ScZr2TaSnC3 [P63mc] / r²SCAN / crystallographic density D_x: 7.87 g/cm^3 / energy relative to competing phases: -10 meV per atom / cohesive energy of the solid: 7.08 eV/atom / density of states at the Fermi energy: 0.29 per eV per atom
AuTaWO6 [#20] / r²SCAN / crystallographic density D_x: 8.90 g/cm^3 / energy relative to competing phases: 59 meV per atom / cohesive energy of the solid: 6.23 eV/atom
PdAlTe2 [P-3m1] / r2SCAN+rVV10 / crystallographic density D_x: 5.80 g/cm^3 / energy relative to competing phases: 189 meV per atom / cohesive energy of the solid: 3.65 eV/atom / density of states at the Fermi energy: 0.33 per eV per atom
Al3PSe3 [Pmm2] / r2SCAN+rVV10 / crystallographic density D_x: 3.54 g/cm^3 / energy relative to competing phases: 10 meV per atom / cohesive energy of the solid: 4.18 eV/atom
SrH2S4 [#4] / rev-vdW-DF2 / crystallographic density D_x: 2.76 g/cm^3 / energy relative to competing phases: 46 meV per atom
Ti4Nb2S9 [#164] / r2SCAN+rVV10 / crystallographic density D_x: 4.14 g/cm^3 / energy relative to competing phases: 175 meV per atom / cohesive energy of the solid: 5.47 eV/atom / density of states at the Fermi energy: 0.51 per eV per atom
Na8Mg2In4SnGeTeSe4S11 [P1] / r²SCAN / crystallographic density D_x: 3.17 g/cm^3 / energy relative to competing phases: 46 meV per atom / cohesive energy of the solid: 3.36 eV/atom
PdTeO4 [Cmmm] / r²SCAN / crystallographic density D_x: 6.86 g/cm^3 / energy relative to competing phases: 118 meV per atom / cohesive energy of the solid: 3.65 eV/atom / density of states at the Fermi energy: 0.11 per eV per atom
Ca3N2 [#12] / r²SCAN / crystallographic density D_x: 2.88 g/cm^3 / energy relative to competing phases: 39 meV per atom / cohesive energy of the solid: 4.08 eV/atom [expt.: Ca3N2 (Ia-3): density 2.63 g/cm³ (given as specific gravity)]
LiV6O7 [#12] / r²SCAN / crystallographic density D_x: 5.32 g/cm^3 / energy relative to competing phases: 29 meV per atom / cohesive energy of the solid: 5.87 eV/atom / density of states at the Fermi energy: 0.37 per eV per atom
WIr3Al3Si2 [#65] / r²SCAN / crystallographic density D_x: 12.25 g/cm^3 / energy relative to competing phases: 106 meV per atom / cohesive energy of the solid: 6.18 eV/atom / density of states at the Fermi energy: 0.21 per eV per atom
TiFeSb [#62] / r²SCAN / crystallographic density D_x: 7.31 g/cm^3 / energy relative to competing phases: 113 meV per atom / cohesive energy of the solid: 4.23 eV/atom / density of states at the Fermi energy: 0.38 per eV per atom
ZrZnTl [P63/mmc] / r²SCAN / crystallographic density D_x: 10.05 g/cm^3 / cohesive energy of the solid: 3.20 eV/atom / density of states at the Fermi energy: 0.322 per eV per atom
ThRh3Ag2 [#164] / r²SCAN / crystallographic density D_x: 12.06 g/cm^3 / cohesive energy of the solid: 5.09 eV/atom / density of states at the Fermi energy: 0.604 per eV per atom
Mg9V2O12 [#12] / r²SCAN / crystallographic density D_x: 3.85 g/cm^3 / energy relative to competing phases: 36 meV per atom / cohesive energy of the solid: 5.43 eV/atom
Ba2GdTaO6 [#87] / r²SCAN / crystallographic density D_x: 7.66 g/cm^3 / energy relative to competing phases: -71 meV per atom / cohesive energy of the solid: 6.74 eV/atom
Sc3SiB6 [#63] / r²SCAN / crystallographic density D_x: 3.47 g/cm^3 / energy relative to competing phases: 79 meV per atom / cohesive energy of the solid: 6.12 eV/atom / density of states at the Fermi energy: 0.28 per eV per atom
Y7Pd3 [#186], no spin / r²SCAN / crystallographic density D_x: 5.77 g/cm^3 / cohesive energy of the solid: 4.66 eV/atom / density of states at the Fermi energy: 1.915 per eV per atom
Hf6TaIn3C6Bi2 [#164] / r2SCAN+rVV10 / crystallographic density D_x: 11.16 g/cm^3 / energy relative to competing phases: 42 meV per atom / cohesive energy of the solid: 6.74 eV/atom / density of states at the Fermi energy: 0.26 per eV per atom
Sr6PdTi5V12O48 [P-1] / r²SCAN / crystallographic density D_x: 3.65 g/cm^3 / energy relative to competing phases: 1 meV per atom / cohesive energy of the solid: 6.03 eV/atom
NaYP2S6 [#2] / r²SCAN / crystallographic density D_x: 2.68 g/cm^3 / energy relative to competing phases: -33 meV per atom / cohesive energy of the solid: 4.06 eV/atom
ordered GaAs0.875P0.125 [#216] / r²SCAN / crystallographic density D_x: 5.15 g/cm^3 / energy relative to competing phases: 3 meV per atom / cohesive energy of the solid: 3.35 eV/atom
KUVO6 [#14] / r²SCAN / crystallographic density D_x: 4.92 g/cm^3 / energy relative to competing phases: -42 meV per atom / cohesive energy of the solid: 6.03 eV/atom
KNb2CS2 [#166] / r²SCAN / crystallographic density D_x: 5.05 g/cm^3 / energy relative to competing phases: 144 meV per atom / cohesive energy of the solid: 5.57 eV/atom / density of states at the Fermi energy: 0.39 per eV per atom
MgScAlO4 [#10] / r²SCAN / crystallographic density D_x: 3.55 g/cm^3 / energy relative to competing phases: 36 meV per atom / cohesive energy of the solid: 6.35 eV/atom
InGeTe [#166] / r2SCAN+rVV10 / crystallographic density D_x: 5.59 g/cm^3 / energy relative to competing phases: 38 meV per atom / cohesive energy of the solid: 3.31 eV/atom / density of states at the Fermi energy: 0.01 per eV per atom
Th2Ir2Pt4Ga [#12] / r²SCAN / crystallographic density D_x: 16.84 g/cm^3 / energy relative to competing phases: 21 meV per atom / cohesive energy of the solid: 6.72 eV/atom / density of states at the Fermi energy: 0.48 per eV per atom
Fe5As2Te2 [#12] / r²SCAN / crystallographic density D_x: 7.11 g/cm^3 / energy relative to competing phases: 62 meV per atom / cohesive energy of the solid: 3.78 eV/atom / density of states at the Fermi energy: 0.50 per eV per atom
VMoN3 [#63] / r²SCAN / crystallographic density D_x: 6.44 g/cm^3 / energy relative to competing phases: 169 meV per atom / cohesive energy of the solid: 5.57 eV/atom / density of states at the Fermi energy: 0.41 per eV per atom
AlTcN2 [#5] / r²SCAN / crystallographic density D_x: 5.65 g/cm^3 / cohesive energy of the solid: 5.37 eV/atom / density of states at the Fermi energy: 0.249 per eV per atom
Nb5C6 [#65] / r²SCAN / crystallographic density D_x: 6.76 g/cm^3 / energy relative to competing phases: 383 meV per atom / cohesive energy of the solid: 7.27 eV/atom / density of states at the Fermi energy: 0.41 per eV per atom
Ba8Hf3Ta4O24 [#139] / r²SCAN / crystallographic density D_x: 8.01 g/cm^3 / energy relative to competing phases: 30 meV per atom / cohesive energy of the solid: 6.89 eV/atom